DFT results

## clean c(4×4)β surface of AlAs(001), reaction Al(CH3)3(g) → Al(CH3)2* + CH3* (dissociative adsorption) at the two atoms of one dimer (bare As and bare As), the dimer is the middle one of its block, 1.28 nm² cell
RPBE//r²SCAN+rVV10 results
remark: r2SCAN+rVV10 missed its lab check on barriers
energy barrier relative to the adsorbed reactants: 1.59 eV
barrier height measured from the separated reactants: 1.75 eV
reverse barrier: 1.72 eV
overall energy barrier (largest rise from any state to a subsequent one): 1.75 eV

## the second transition state in the aqueous cleavage of the Sn-N bond of SnF3-NHSn(OH)3 (a cluster model of the oxidised surface of a nitride of Sn) by H3PO4, 3 further explicit waters, etchant at 1 mol/L, a path on which the metal first binds the new group; at this point: Sn-N breaks
B3LYP-D4/C-PCM results
distance between the central Sn and the leaving N: 2.956 Å
magnitude of the unstable-mode frequency: 93 cm-1

## amorphous In-Zn-O with In:Zn = 1:5, O atom (neighbours Zn at 1.96 Å (which has 5 O), Zn at 2.00 Å (4 O), In at 2.10 Å (5 O), In at 2.35 Å (6 O)), defect-free, quenched sample 6, 1 eV broadening, energy scale calibrated to ZnO's measured peak
r²SCAN with a full core hole results
remark: such values missed their lab check; a learned potential made the glass
E_onset (O K-edge, σ = 0.25 Mb): 531.38 eV
normalized first moment of the O K-edge XAS spectrum over 528–548 eV: 538.84 eV
O K-edge NEXAFS peak position (1st of 3): 533.0 eV
E_peak (O K-edge XAS, 2nd of 3 peaks): 539.4 eV
O K-edge XAS peak energy E_peak (3rd of 3): 543.5 eV

## dissociation of adsorbed Co(CH2CHCH2)(CO)3 into adsorbed Co(CH2CHCH)(CO)3 and H on Co/Si-terminated CoSi(100) with 6.4 preadsorbed Cl atoms per nm², 1.56 nm² cell
RPBE//rev-vdW-DF2 results
remark: the barrier may be too high, as the path starts above the reactants' lowest state; the surface itself rearranges; the layer rearranges into a higher form than its reference, and a lower one may exist
ΔEa,app (covered − clean), with gas-phase reference states: 2.62 eV

## the gas-phase ion-pair formation e⁻ + Ti(OMe)4(OMe2) → Ti(OMe)4⁻ + Me2O⁺ + e⁻
PBE0-D3(BJ)//ωB97X-D3(BJ) results
remark: not checked against measurements
thermochemical onset at 0 K: 9.56 eV

## diamond(111), with one H on each top C atom, ordered monolayer of the alkene C6H12 (C-H* + R-CH=CH2 → C-CH2CH2R*, R = butyl), 4.56 molecules per nm², 1 per cell
optB88-vdW on rev-vdW-DF2 geometries results
remark: this kind of calculation missed its lab check; such changes were mostly too negative
coating-induced vacuum level shift without band bending: -0.41 eV

## amorphous In-Ga-Zn-O (In:Ga:Zn = 5:1:3), O atom (bonded to 3 In; 3.57 Å from the defect) at an O vacancy holding one H (charge -1; as H on metal; the missing O was bonded to 2 In and 2 Zn; nearest metals In at 1.6 Å, In at 2.0 Å, Zn at 2.1 Å, Zn at 3.2 Å and Zn at 3.5 Å)
DFT (r2SCAN) results
remark: such values missed their lab check; a learned potential made the glass; metals trap two of the electrons, and in HSE06 such forms are almost never as stable as charge +1
¹⁷O QCC (C_Q): 4.47 MHz
ηQ: 0.10

## gas-phase ion-pair formation e⁻ + MoO2(NH2)(iPr-amd) → MoO2(iPr-amd)⁺ + NH2⁻ + e⁻, iPr-amd: N,N'-diisopropylacetamidinato
r²SCAN-D4//ωB97X-D3(BJ) results
remark: not checked against measurements
thermochemical onset at 0 K: 9.16 eV

## zinc-blende Si0.5Ge0.5, Mn at the Si position, an ordered alloy, charge 0, spin 3/2, about C3v symmetry, nucleus: Si with 4 Ge at 2.37 to 2.40 Å, 4.01 Å from the atom with the most spin, mean of 3 alike
PBEsol on HSE06 geometries results
remark: may be spin-contaminated; sensitive to the k-mesh; the isotropic part lacks core polarization
isotropic part of the ²⁹Si hyperfine tensor: -8.96 MHz
anisotropic HF interaction constant b for ²⁹Si (defined by A∥ = a + 2b): -0.98 MHz

## bond-breaking step that turns adsorbed CHC(CH)N into adsorbed CHCCH plus nitrogen adatom on Co/Si-terminated CoSi2(110)
r²SCAN+rVV10//rev-vdW-DF2 results
remark: not checked against measurements
energy change of the surface reaction, each species adsorbed on its own: 1.45 eV

## Ir(100) surface carrying 3.4 adsorbed sulfur atoms per nm², with no termination before adsorption, 1.18 nm² cell
r²SCAN+rVV10 results
avg. Bader partial charge, added S on 4 Ir: -0.33 e
r(S-Ir), average bond length for added S atoms bonded to 4 Ir: 2.390 Å

## SrO-terminated (001) face of tetragonal SrTiO3, bare to begin with, after each of 5.0 O per nm² is replaced by 2 F, reaction O(surface) + 2 HF(g) → 2 F(surface) + H2O(g), 1.21 nm² cell
rev-vdW-DF2//r²SCAN+rVV10 results
remark: not checked against measurements; a rebuilt layer, which a real surface needn't reach
mean differential reaction energy over the range from zero to this coverage: -2.51 eV
mean energy change of the reaction on going from 2.5 nm⁻² to this coverage: -2.55 eV

## bare a-InGaZnO4, one impact of a neutral 25 eV Ar atom, incident along the normal, on a line that passes 0.86 Å from O 2.0 Å below the top and 1.02 Å from Zn 2.0 Å below the top, slab at 0 K
r²SCAN+rVV10 on r²SCAN geometries results
remark: not checked against measurements; one trajectory, not a mean; a learned potential made the glass
post-impact energy of the relaxed slab and all species leaving it, kinetic energy excluded, with respect to the original slab and the isolated projectile: 1.43 eV

## Mo3Si (trimolybdenum silicide) (#223), Cr3Si-type structure, in tension along [110], other stresses relaxed
DFT (r2SCAN) results
remark: past the first instability in r2SCAN
interatomic distance of the most elongated Mo-Si neighbor pair at 20% strain in tension: 3.254 Å
interatomic distance of the most elongated Mo-Si neighbor pair at 22.5% strain in tension: 3.319 Å
interatomic distance of the most elongated Mo-Si neighbor pair at 25% strain in tension: 3.383 Å
interatomic distance of the most elongated Mo-Si neighbor pair at 27.5% strain in tension: 3.448 Å
interatomic distance of the most elongated Mo-Si neighbor pair at 30% strain in tension: 3.509 Å
interatomic distance of the most elongated Mo-Si neighbor pair at 32.5% strain in tension: 3.567 Å

## hydroxylated monoclinic HfO2(-111), with 2.3 terminal OH and 2.3 bridging OH per nm², C atom (bonded to O and S, and to O of the surface) of intact adsorbed COS, coverage 0.76 per nm²
PBEsol ΔSCF on r²SCAN+rVV10 geometries results
remark: its lab check passed, but had no case like this; at best metastable, as a reacted form is lower; less sure, as electrons probably drifted into a level that the hole pulls down
C 1s binding energy (referenced to the vacuum level of the adsorbate-free surface, calibrated to one measured line): 293.65 eV

## N dangling bond (backed by two Si) near the interface of Si4O5N2 on Si(001), 3.7 Å into the amorphous Si4O5N2 from interface 2, total charge +1, reaction: N-H → bare N + H on a nearby anion
DFT (r2SCAN) results
remark: one path at one site in one model; the products have a lower arrangement; a carrier stays in the bands, so the reacting atoms have another charge; only H's modes are counted; not checked against measurements
zero-point energy of the transition state minus that of the reactant state, with hydrogen: -0.093 eV
ΔZPE of the forward barrier for D: -0.065 eV
ΔE_ZPE,rev (H): -0.091 eV
ZPVE correction to the reverse reaction barrier with D: -0.064 eV
ΔE_ZPE (reaction, H): -0.002 eV
zero-point vibrational energy (ZPVE) correction to the energy of reaction, deuterium case: -0.001 eV

## (111) face of bare nickel, ordered monolayer of the thiol C18H38S (R-SH → RS* + ½ H2, R = octadecyl), 5.5 molecules per nm², 2 per cell
r²SCAN+rVV10 on rev-vdW-DF2 geometries results
remark: not checked against measurements
energy of reaction per attached molecule starting from the unfunctionalised substrate and the gas (negative if downhill): -3.26 eV
φ (uncoated substrate): 5.01 eV

## hydroxyl-terminated α-Al2O3(0001) at a bridging OH coverage of 15.3 nm⁻², C atom (in C10H24N3W; bonded to N and 3 C; one of 2 alike) of the adsorbed product of the step O-H* + W(NtBu)2(NMe2)2 → O-W(NtBu)2(NMe2)* + HNMe2, coverage 0.73 per nm²
HSE06 ΔSCF on r²SCAN+rVV10 geometries results
remark: its lab check passed, but had no case like this; the product may have lower forms
C 1s binding energy (referenced to the vacuum level of the adsorbate-free surface, calibrated to one measured line): 289.77 eV

## zinc-blende InP (F-43m), Be on In's site next to Si on In's site, charge 0, Cs symmetry, local vibrational mode: the 2nd highest of 12 found about its light atoms
DFT (r2SCAN) results
remark: further local modes may be missing; the cell may be too small
change in harmonic wavenumber when the defect's silicon-28 atom is replaced by silicon-30: -0.7 cm-1

## monoclinic zirconia (#14), Se at the O position, charge +1, spin 1/2, on the O site with 3 Zr at a mean 2.09 Å, about C1 symmetry, nucleus: Zr with 6 O at 2.03 to 2.25 Å and 1 Se at 2.95 Å, 2.95 Å from the atom with the most spin
hybrid DFT (HSE06) results
remark: this charge is never the stable one
e²qQ/h (⁹¹Zr): -47.8 MHz
quadrupolar asymmetry parameter ηQ: 0.71
N↑ − N↓ in the atom's Voronoi cell: 0.027 electrons
local s-channel spin population (PAW-sphere projection): 0.002 electrons
PAW-sphere p spin population of the atom: 0.001 electrons
d contribution to the site's PAW-sphere spin magnetisation: 0.009 electrons

## amorphous Ga-Zn-O with Ga:Zn = 1:1, O atom (bonded to 1 Ga and 2 Zn; 3.14 Å from the defect) at interstitial H (charge -1; as H on metal; nearest metals Zn at 1.6 Å, Zn at 1.7 Å, Ga at 3.2 Å, Ga at 3.2 Å and Ga at 3.5 Å)
DFT (r2SCAN) results
remark: such values missed their lab check; a learned potential made the glass; usually not the lowest form at this charge; includes a lasting rearrangement of the glass
¹⁷O QCC (C_Q): 4.97 MHz
ηQ: 0.62

## bare InAs(110), etch step *InF + F2(g) → *InF-F + F (on 1 As), where F is shared with In (F2 splitting its F-F bond; once the site has reacted with 1 F2), 1.57 nm² cell
r²SCAN+rVV10 results
remark: the saddle covers only a later part of the step
ΔZPE from the path's initial state to the transition state: -0.01 eV
zero-point energy correction to the transition-state energy, relative to the separated reactants: 0.02 eV

## wurtzite GaN with 8.33% In on the cation sublattice, (0001) film at -3% biaxial strain, one quasi-random Ga44In4N48 cell, lowest unconstrained path found for polarization reversal in 48 formula units
HSE06 on r²SCAN+rVV10 geometries results
remark: not checked against measurements
polarization switching barrier: 123.2 meV per formula unit

## bixbyite indium oxide, pair made of Ga at the In position and an O interstitial, in its lowest form at each charge
DD-r²SCAN results
remark: not checked against measurements
transition level ε(2+/+) measured from the VBM: 0.91 eV
rate of change with pressure of ET − EV for the (+2/+1) level: -30 meV/GPa
d[EC − ε(+2/+1)]/dP: 66 meV/GPa

## N substituting for O, with H added, near the a-SiO2/a-InGaZnO4 interface, 6.5 Å into the amorphous InGaZnO4 from interface 1
DFT (r2SCAN) results
remark: one site in one model; not checked against measurements
hydrogen binding energy with respect to interstitial H 6.0 Å into amorphous InGaZnO4 (positive = bound), Fermi level at the conduction-band minimum of amorphous InGaZnO4: 0.65 eV

## bilayer of PtSSe (Se-Pt-S from the bottom) on H-MoTe2 in AbA CbA stacking, sites lettered from the bottom, anions in capitals, strained to a common lattice
optB86b-vdW results
remark: not checked against measurements
valence-band maximum (VBM) vs. vacuum above the slab: -5.983 eV
CBM vs. vacuum (top surface): -5.005 eV

## ordered Ga0.75Al0.25P (#215), Cu at the Al position, an ordered alloy, in the growth that favours it most, with chemical potentials relative to the elements of -0.08 eV for Cu and -1.28 eV for Al
r²SCAN with HSE06 band edges results
remark: the defect may not keep this charge in a larger cell; not checked against measurements
formation energy at the VBM for charge state +2: 2.35 eV

## substitutional Cl on the O site in amorphous In-Zn-O (In:Zn = 1:1), mean over sites
DFT (r2SCAN) results
remark: a learned potential made the glass; not checked against measurements; the sites that gave a value needn't be typical; some of the neutral vacancies are shallow in r2SCAN, and may ionise in a larger cell
Fermi level, counted upwards from the conduction band minimum, at which the ion takes two electrons and parts into a neutral O vacancy and a distant ion (charge +1): 0.87 eV

## interstitial C near the interface of nitrided SiO2 on 4H-SiC(11-20), 0.1 Å into the amorphous SiO2 from interface 2, bonded to 1 H + 1 N + 1 Si at charge +2, bonded to 1 O + 2 Si at charge -2
HISS results
remark: one site in one model; one charge is only metastable; includes a wider rearrangement of the stack; its rebonding leaves an atom further out short of a bond; not converged with the cell's size; the same calculation in HSE06 missed its lab check
position of the -1/-2 charge transition level relative to the valence-band maximum of 4H-SiC: 3.69 eV

## bare Nb(110), surface Nb atom (bonded to 10 Nb, and to Mo and 2 Cl of the adsorbate; level with the adsorbate-free surface's top heavy atom; one of 4 alike) beside the adsorbed product of the step MoCl5 → MoCl4* + Cl*, coverage 0.81 per nm²
r²SCAN+rVV10 results
remark: the product may have lower forms
Nb-Nb bond length (min): 2.77 Å
longest Nb–Nb bond length: 3.42 Å
surface–adsorbate Nb–Mo bond length: 2.58 Å
surface–adsorbate Nb–Cl bond length: 2.74 Å

## CH2OH(ads) → HCHO(ads) + H(ads) on the Rh(100) surface
r²SCAN+rVV10//rev-vdW-DF2 results
remark: not checked against measurements
energy change of the surface reaction, each species adsorbed on its own: -0.64 eV

## amorphous In-Ga-Zn-O (In:Ga:Zn = 1:2:1), O atom (bonded to 2 Ga and 1 Zn; 3.70 Å from the defect) at interstitial H (charge +1; as a hydroxyl; nearest metals Ga at 2.4 Å, Ga at 2.4 Å, Zn at 2.6 Å, Zn at 2.7 Å and In at 2.8 Å)
DFT (r2SCAN) results
remark: not checked against measurements; a learned potential made the glass; without the cell's charged background, about 0.2 eV higher per unit of positive charge; with the core hole its sign may differ
initial-state chemical shift of the O 1s binding energy from its mean in the defect-free film: -0.05 eV
initial-state O 1s core-level binding energy shift relative to the same atom in the defect-free structure: 0.06 eV